Computed values

* amorphous InGaZnO4, O atom (bonded to 2 In, 1 Ga and 1 Zn at 1.89 to 2.29 Å), defect-free, quenched sample 7: LAK on r2SCAN geometries (remark: such values missed their lab check; a learned potential made the glass) ¹⁷O quadrupole coupling C_Q (eQV_zz/h) 2.79 MHz